{"compound": "In-Ga-Zn oxide (amorphous, 5:1:3 metal atomic ratio)", "system": "O atom (bonded to 2 In, 1 Ga and 1 Zn; 3.31 Å from the defect) at an O vacancy holding two H (charge 0; as two H on metals; the missing O was bonded to 3 In and 1 Ga; nearest metals Ga at 1.9 Å, In at 2.3 Å, In at 2.3 Å, In at 2.4 Å and In at 3.5 Å)", "method": "r²SCAN", "remark": "not checked against measurements; a learned potential made the glass; with the core hole its sign may differ", "ΔEB(O 1s, initial state) with respect to the pristine-film O average [eV]": 0.01, "initial-state chemical shift of the O 1s XPS binding energy from the same atom's defect-free value [eV]": 0.03}
{"compound": "InGaZnO4 quenched into the amorphous state at 3 K ps⁻¹", "system": "O atom (bonded to 2 In, 1 Ga and 1 Zn; 3.91 Å from the defect) at interstitial H (charge -1; as H on metal; nearest metals Zn at 1.6 Å, Ga at 2.0 Å, Zn at 2.2 Å, Zn at 2.8 Å and Ga at 2.9 Å)", "method": "r²SCAN", "remark": "not checked against measurements; a learned potential made the glass; usually not the lowest form at this charge; without the cell's charged background, about 0.2 eV higher per unit of positive charge; with the core hole its sign may differ", "ΔEB(O 1s, initial state) with respect to the pristine-film O average [eV]": 0.11, "initial-state chemical shift of the O 1s XPS binding energy from the same atom's defect-free value [eV]": 0.11}
{"compound": "In-Ga-Zn oxide (amorphous, 5:1:6 metal atomic ratio)", "system": "O atom (bonded to 2 In and 1 Zn; to 2 In and 2 Zn without the defect; 2.22 Å from the defect) at an O vacancy (charge +2; the missing O was bonded to 4 In; nearest metals In at 1.8 Å, In at 2.2 Å, In at 2.2 Å, In at 2.8 Å and In at 3.6 Å)", "method": "r²SCAN", "remark": "not checked against measurements; a learned potential made the glass; includes a lasting rearrangement of the glass; without the cell's charged background, about 0.2 eV higher per unit of positive charge; with the core hole its sign may differ", "ΔEB(O 1s, initial state) with respect to the pristine-film O average [eV]": 0.03, "initial-state chemical shift of the O 1s XPS binding energy from the same atom's defect-free value [eV]": -0.07}
{"compound": "In-Ga-Zn oxide (amorphous, 2:1:1 metal atomic ratio)", "system": "O atom (bonded to 2 In, 1 Ga and 1 Zn; 3.94 Å from the defect) at an O vacancy (charge 0; the missing O was bonded to 2 In and 1 Ga; nearest metals Ga at 1.6 Å, In at 1.9 Å, In at 2.6 Å, Zn at 2.7 Å and Zn at 2.9 Å)", "method": "r²SCAN", "remark": "not checked against measurements; a learned potential made the glass; with the core hole its sign may differ", "ΔEB(O 1s, initial state) with respect to the pristine-film O average [eV]": -0.25, "initial-state chemical shift of the O 1s XPS binding energy from the same atom's defect-free value [eV]": -0.11}
{"compound": "In-Ga-Zn oxide (amorphous, 1:3:2 metal atomic ratio)", "system": "O atom (bonded to 2 In and 1 Ga; 3.48 Å from the defect) at interstitial H (charge -1; as a hydroxyl; nearest metals Zn at 2.2 Å, Ga at 2.5 Å, Ga at 2.7 Å, In at 2.8 Å and Ga at 3.0 Å)", "method": "r²SCAN", "remark": "not checked against measurements; a learned potential made the glass; it may ionize in a larger cell; metals trap two of the electrons, and in HSE06 such forms are almost never as stable as charge +1; includes a lasting rearrangement of the glass; without the cell's charged background, about 0.2 eV higher per unit of positive charge; with the core hole its sign may differ", "ΔEB(O 1s, initial state) with respect to the pristine-film O average [eV]": -0.99, "initial-state chemical shift of the O 1s XPS binding energy from the same atom's defect-free value [eV]": -0.46}
{"compound": "amorphous In-Ga-Zn oxide (In:Ga:Zn = 2:1:3)", "system": "O atom (bonded to 2 Ga and 1 Zn; 3.49 Å from the defect) at interstitial H (charge +1; as a hydroxyl; nearest metals Zn at 2.3 Å, Zn at 2.4 Å, Ga at 2.5 Å, In at 2.9 Å and In at 2.9 Å)", "method": "r²SCAN", "remark": "not checked against measurements; a learned potential made the glass; without the cell's charged background, about 0.2 eV higher per unit of positive charge; with the core hole its sign may differ", "ΔEB(O 1s, initial state) with respect to the pristine-film O average [eV]": 0.15, "initial-state chemical shift of the O 1s XPS binding energy from the same atom's defect-free value [eV]": 0.09}
{"compound": "glassy In2O3", "system": "O atom (bonded to 3 In; 2.80 Å from the defect) at interstitial H (charge +1; as a hydroxyl; nearest metals In at 2.6 Å, In at 2.8 Å, In at 2.9 Å, In at 3.2 Å and In at 3.3 Å)", "method": "r²SCAN", "remark": "not checked against measurements; a learned potential made the glass; without the cell's charged background, about 0.2 eV higher per unit of positive charge; with the core hole its sign may differ", "ΔEB(O 1s, initial state) with respect to the pristine-film O average [eV]": -0.41, "initial-state chemical shift of the O 1s XPS binding energy from the same atom's defect-free value [eV]": -0.04}
{"compound": "amorphous In-Zn oxide (In:Zn = 1:5)", "system": "O atom (bonded to 1 In and 3 Zn; 3.03 Å from the defect) at an O vacancy holding one H (charge -1; as H on metal; the missing O was bonded to 3 In; nearest metals In at 2.1 Å, In at 2.1 Å, In at 2.3 Å, In at 3.5 Å and Zn at 3.5 Å)", "method": "r²SCAN", "remark": "not checked against measurements; a learned potential made the glass; it may ionize in a larger cell; metals trap two of the electrons, and in HSE06 such forms are almost never as stable as charge +1; without the cell's charged background, about 0.2 eV higher per unit of positive charge; with the core hole its sign may differ", "ΔEB(O 1s, initial state) with respect to the pristine-film O average [eV]": 0.26, "initial-state chemical shift of the O 1s XPS binding energy from the same atom's defect-free value [eV]": -0.19}
{"compound": "non-crystalline In-Zn oxide of metal composition In:Zn = 1:3", "system": "O atom (bonded to 2 In and 2 Zn; 3.24 Å from the defect) at an O vacancy holding one H (charge +1; as H on metal; the missing O was bonded to 1 In and 3 Zn; nearest metals In at 1.9 Å, Zn at 2.0 Å, Zn at 2.0 Å, Zn at 2.3 Å and Zn at 3.4 Å)", "method": "r²SCAN", "remark": "not checked against measurements; a learned potential made the glass; includes a lasting rearrangement of the glass; without the cell's charged background, about 0.2 eV higher per unit of positive charge; with the core hole its sign may differ", "ΔEB(O 1s, initial state) with respect to the pristine-film O average [eV]": 0.10, "initial-state chemical shift of the O 1s XPS binding energy from the same atom's defect-free value [eV]": 0.04}
{"compound": "In-Ga-Zn oxide (amorphous, 1:1:4 metal atomic ratio)", "system": "O atom (bonded to 3 In and 1 Zn; to 2 In and 1 Zn without the defect; 3.36 Å from the defect) at interstitial H (charge -1; as H on metal; nearest metals Ga at 1.5 Å, In at 2.3 Å, Zn at 2.5 Å, Zn at 2.5 Å and Zn at 3.1 Å)", "method": "r²SCAN", "remark": "not checked against measurements; a learned potential made the glass; usually not the lowest form at this charge; includes a lasting rearrangement of the glass; without the cell's charged background, about 0.2 eV higher per unit of positive charge; with the core hole its sign may differ", "ΔEB(O 1s, initial state) with respect to the pristine-film O average [eV]": -0.29, "initial-state chemical shift of the O 1s XPS binding energy from the same atom's defect-free value [eV]": 0.19}
{"compound": "In-Ga-Zn oxide (amorphous, 1:3:6 metal atomic ratio)", "system": "O atom (bonded to 2 Ga and 2 Zn; 3.00 Å from the defect) at an O vacancy holding one H (charge -1; as H on metal; the missing O was bonded to 2 Ga and 2 Zn; nearest metals Ga at 1.8 Å, Ga at 2.2 Å, Zn at 2.4 Å, Zn at 2.6 Å and Zn at 2.9 Å)", "method": "r²SCAN", "remark": "not checked against measurements; a learned potential made the glass; metals trap two of the electrons, and in HSE06 such forms are almost never as stable as charge +1; without the cell's charged background, about 0.2 eV higher per unit of positive charge; with the core hole its sign may differ", "ΔEB(O 1s, initial state) with respect to the pristine-film O average [eV]": 0.96, "initial-state chemical shift of the O 1s XPS binding energy from the same atom's defect-free value [eV]": -0.08}
{"compound": "In-Ga-Zn oxide (amorphous, 3:1:1 metal atomic ratio)", "system": "O atom (bonded to 1 In, 1 Ga and 1 Zn; 3.21 Å from the defect) at an O vacancy holding one H (charge -1; as H on metal; the missing O was bonded to 2 In and 2 Zn; nearest metals Zn at 2.0 Å, In at 2.3 Å, In at 2.4 Å, Ga at 2.5 Å and Zn at 2.6 Å)", "method": "r²SCAN", "remark": "not checked against measurements; a learned potential made the glass; it may ionize in a larger cell; metals trap two of the electrons, and in HSE06 such forms are almost never as stable as charge +1; without the cell's charged background, about 0.2 eV higher per unit of positive charge; with the core hole its sign may differ", "ΔEB(O 1s, initial state) with respect to the pristine-film O average [eV]": -0.24, "initial-state chemical shift of the O 1s XPS binding energy from the same atom's defect-free value [eV]": -0.04}